DFT results

Boltzmann equation in r²SCAN predicts that monoclinic Be2Si2As3P in C2, #5 has a wave-like tunneling fraction of the lattice thermal conductivity at 300 K from the Boltzmann transport equation with r2SCAN of 0.05 %, a max-to-min anisotropy ratio of the phonon thermal conductivity at 300 K from r²SCAN BTE calculations of 1.05, a lattice thermal conductivity along the least conductive direction at 300 K (BTE, r2SCAN) of 88.47 W/m-K, a mean ratio of phonon line width to phonon frequency at 300 K (DFT-BTE, r2SCAN) of 0.28 % and an avg. lattice thermal conductivity (LTC) at 300 K with the r2SCAN meta-GGA of 90.72 W/m-K.